DFT results

Crystal & Symmetry & System & Functional & Remark & Result \\
\hline
Sn$_3$GeO$_8$ & Immm & - & PET-OMat-S (machine-learned potential) & - & volume 11.9 Å³/atom \\
tetragonal LiCu2AsS4 & I-42m & - & r²SCAN & - & density 3.722 g/cm³; mean distance to the nearest neighbour 2.265 Å; lattice constant a 5.449 Å; lattice constant c 10.14 Å; mean distance from the As site to its 4 nearest neighbours 2.222 Å \\
AlInAsSb & Pmm2 & -2.4% equibiaxial strain in (100) & r²SCAN & - & computed smallest direct gap 0.791 eV \\
Ti6Nb2CN & Fm-3m & - & GGA-PBEsol & - & formation energy -0.55 eV/atom \\
Mo$_5$V$_2$Ta & I4/mmm & - & PET-OMAD-S (machine-learned potential) & without LO-TO splitting & highest zone-center phonon 297 cm-1 \\
PdTe2 & P-3m1 & -1.5% uniaxial strain along [0001] & GGA-PBEsol & - & density of states within about 0.2 eV of the Fermi level 0.488 states/eV per atom; mean Fermi velocity 6.689 10⁵ m/s; energy relative to the unstrained cell 0.987 meV/atom; uniaxial stress, positive in tension -0.838 GPa \\
GaCaBa & P4/nmm & - & vdW-DF-cx & - & density of states within about 0.2 eV of the Fermi level 0.686 states/eV per atom \\
CuMgBa$_2$ & R3m & - & GGA-PBEsol & - & density of states within about 0.2 eV of the Fermi level 0.886 states/eV per atom; mean Fermi velocity 3.469 10⁵ m/s; shear modulus (Hill average) 4.12 GPa; Young's modulus (Hill average) 11.23 GPa; elastic constant C11 23.94 GPa; elastic constant C12 18.34 GPa \\
AcLaLi$_4$KCsAs$_4$ & Cm & - & DD-RSH-CAM & - & computed band gap 1.80 eV \\
hexagonal delafossite CuScO$_2$ & - & +3.38% shear, axes [0001] and [11-20] & r²SCAN & without LO-TO splitting & highest zone-center phonon 748 cm-1 \\
Ti2Sn3S7Se3 & P3m1 & -0.75% uniaxial strain along [11-20] & r²SCAN+D3(BJ) & doubtful & volume 22.4 Å³/atom \\
CaN$_2$Cl$_2$ & C2/m & +0.8% equibiaxial strain in (001) & r²SCAN+D3(BJ) & - & energy relative to the unstrained cell 0.425 meV/atom; mean in-plane stress, positive in tension 0.295 GPa \\
SrLa2S2F4 & I4/mmm & +1% biaxial strain in the (001) plane & PET-MAD-S 1.6 (machine-learned potential) & without LO-TO splitting & highest zone-center phonon 370 cm-1 \\
AgInAs$_2$ & P2/m & - & HSE & doubtful: it relaxed to a cell whose proportions differ from the given one's by over 8% & formation energy 0.08 eV/atom \\
Ga3AlPSb3 & R3m & - & r²SCAN & - & computed band gap 0.00 eV \\
Co$_2$WTa$_3$ & Fmm2 & +1.5% equibiaxial strain in (001) & r²SCAN & - & density of states within about 0.2 eV of the Fermi level 0.785 states/eV per atom; energy relative to the unstrained cell 6.837 meV/atom; mean in-plane stress, positive in tension 5.001 GPa \\
AlSc$_2$F$_9$ & P-3m1 & -2.4% equibiaxial strain in (0001) & r²SCAN+D3(BJ)-ATM & - & volume 14.3 Å³/atom \\
Rh$_2$BaGeAs & I4mm & ε$_{biax}$ = +3% in the (001) plane, all other strains zero & r²SCAN & - & mean distance to the nearest neighbour 2.674 Å; shortest distance from Ba to its first shell of neighbours 3.528 Å; longest distance from Ba to its first shell of neighbours 4.218 Å \\
HfZrMoZn & P4mm & - & SevenNet-0 (machine-learned potential) & - & elastic constant C44 24.30 GPa; Poisson's ratio (Hill average) 0.417; longitudinal speed of sound in a polycrystal 3.934 km/s; transverse speed of sound in a polycrystal 1.484 km/s; elastic Debye temperature 187.9 K \\
In$_8$Pd$_3$Ni & Pm-3m & - & GGA-PBEsol & - & volume 20.8 Å³/atom \\
Ru2NiAl3 & P-3m1 & at 2.5 GPa & HSE12s & - & density of states within about 0.2 eV of the Fermi level 0.177 states/eV per atom \\
AgPN$_2$ & I-42d & - & r²SCAN & doubtful: two programs disagree under PBEsol & formation energy -0.17 eV/atom \\
β-platinum dioxide & Pnnm & -4.5% uniaxial strain parallel to [001] & SG4 & - & volume 10.5 Å³/atom \\
NiRuSc$_2$ & P4/mmm & pressure: 10 GPa & r²SCAN & - & change in volume -6.401 % \\